crystal, space group, system, functional, remark, result
formation of Si(CH3)3(N(CH3)2) and SiH3CH3 from Si(CH3)4 and SiH3N(CH3)2 by gas-phase ligand exchange, -, -, r²SCAN-D4//ωB97X-D3(BJ), not checked against measurements, reaction enthalpy at 298 K -7.1 kJ/mol
"a 2-atom Mg cluster on bare θ-TaN(0001), ending in Ta", -, lowest flat-lying form, PBEsol, -, shortest Mg-Mg distance within the cluster 3.30 Å; shortest distance to a surface Ta atom 2.82 Å; net Bader charge on the cluster 1.88 e; net Hirshfeld spin moment on the cluster 0.0 μB; adhesion energy against the free cluster frozen in this shape (positive if bound) 4.51 eV
IrAl, Pm-3m, Re atom occupying an Al lattice site, optB86b-vdW on r²SCAN geometries, not checked against measurements, solution energy (against bulk Re and bulk Al) 4.50 eV
transition state of the gas-phase abstraction Ti(CH3CH(CH3)O)4 + H → Ti(CH3CH(CH3)O)3(CH3C(CH3)O) + H2, -, doublet reaction channel, ωB97X-D3(BJ), -, C-H distance (breaking bond) 1.22 Å; C-H Mayer bond order (breaking bond) 0.64; H-H distance (forming bond) 1.11 Å; H-H Mayer bond order (forming bond) 0.30
monoclinic HfO2, P21/c, "pair made of a Sn atom occupying a Hf lattice site and a La atom occupying a Hf lattice site, charge 0, spin 1/2, about C1 symmetry, nucleus: Sn with 6 O at 2.00 to 2.13 Å, part of the defect, 2.79 Å from the atom with the most spin", DD-PBE0 on HSE06 geometries, -, net spin on the atom (in its Voronoi cell) -0.005 electrons
surface step Co(CO)(ads) → Co(ads) + CO(ads) on CoSi2(111) with Si termination, -, -, optB88-vdW//rev-vdW-DF2, this method puts whole depositions too far uphill, reaction energy (each species adsorbed separately) 0.54 eV
Re, P63/mmc, "Be diffusing by the vacancy mechanism, Re-site substitutional–vacancy pair, vacancy also on the Re site", optB86b-vdW on r²SCAN geometries, not checked against measurements, migration barrier (in all three dimensions) 1.48 eV; top of the highest hop in which the guest moves (above the lowest guest-vacancy pair) 1.11 eV; solute-vacancy binding energy (positive if they attract) 0.14 eV
wurtzite GaN, -, "pair made of a F interstitial and a Sc atom occupying a Ga lattice site, total magnetization (μB): 0 for q = +1, 1 for q = 0", HSE06, the same atoms are lower as another defect; one charge is never the lowest (negative U), transition level above valence band (+1/0) 0.68 eV; transition level below conduction band (+1/0) 2.54 eV
gaseous Si(NEtMe)(OMe)3, -, name: (ethylmethylamino)trimethoxysilane, G0W0@ωB97X-D3(BJ)//ωB97X-D3(BJ), not checked against measurements, "binding energy of occupied level 26 (counted from the highest, with levels of like energy grouped) 31.6 eV"
the reaction C6H6* → cyclo[CCHCHCHCHCH]* + H* on Si-terminated Mo3Si(110) precovered with 17.7 Si per nm², -, 1.35 nm² cell, harmonic transition-state theory on RPBE//rev-vdW-DF2, the surface itself rearranges; the layer rearranges into a lower form than its reference; the search may have missed a lower arrangement of the layer, "log10 of the backward rate constant in s⁻¹ (300 °C, per site at unit coverages) 2.1"
CuBr (bulk), F-43m, etch reaction CuBr(s) + 2 NH3(g) → CuBr(NH3)2(g), r²SCAN+rVV10, -, overall reaction energy per atom removed 0.24 eV
wurtzite InN, P63mc, Br on N's site, r²SCAN with HSE06 band edges, a further charge may be stable; this method missed its lab check, highest stable charge 2 e; lowest stable charge 0.00 e
α-cristobalite SiO2(101) with 4.9 single silanols per nm², -, "reaction O-SiH2(NHtBu)* + N2O → O-SiH(NHtBu)(OH)* + N2 (oxidant's insertion; following O-H* + SiH2(NHtBu)2 → O-SiH2(NHtBu)* + tBuNH2; the grafted Si is bonded to one O of the surface), 1.63 nm² cell", HSE06-D3(BJ)//r²SCAN+rVV10 with a CCSD(T) cluster correction, not checked against measurements, "adsorption energy before reaction (negative if bound) -0.29 eV; reaction energy (from the separated reactants to the separated products) -4.80 eV; reaction energy (from the separated reactants to the adsorbed products, before desorption) -4.95 eV; desorption energy of the gaseous product 0.14 eV"
transition state of the gas-phase ligand metathesis of HfI4 with TiCl4 yielding HfClI3 and TiCl3I, -, step 2 of 2 on the singlet surface, ωB97X-D3(BJ), -, Hf-I distance (bond that the reaction breaks) 3.19 Å; Hf-I Mayer bond order (bond that the reaction breaks) 0.28; Ti-Cl distance (bond that the reaction breaks) 4.15 Å; Ti-Cl Mayer bond order (bond that the reaction breaks) 0.00; Hf-Cl distance (bond that the reaction forms) 2.33 Å; Hf-Cl Mayer bond order (bond that the reaction forms) 1.13
the intermediate in the aqueous oxidation of the Si-Ge bond of SiF3-Ge(GeH3)3 (a cluster model of SiGe) by HO2⁻, -, "3 further explicit waters, etchant at 1 mol/L, multistep oxidation; at this point: adduct", B3LYP-D4/C-PCM, -, Si-Ge distance (bond to the leaving group) 2.417 Å; Si-O distance (new bond) 1.763 Å; angle between the new bond and the bond to the leaving group 84 degrees
gaseous Ni(CO)3(SMe2), -, name: tricarbonyl(dimethyl sulfide)nickel, binary-encounter-Bethe (BEB) theory on G0W0 levels//ωB97X-D3(BJ), not checked against measurements, "electron-impact ionization rate coefficient (Maxwellian electrons, kT = 2 eV) 7.9e-16 m³/s; electron-impact ionization rate coefficient (Maxwellian electrons, kT = 3 eV) 4.8e-15 m³/s; electron-impact ionization rate coefficient (Maxwellian electrons, kT = 5 eV) 2.7e-14 m³/s; electron-impact ionization rate coefficient (Maxwellian electrons, kT = 10 eV) 1.4e-13 m³/s"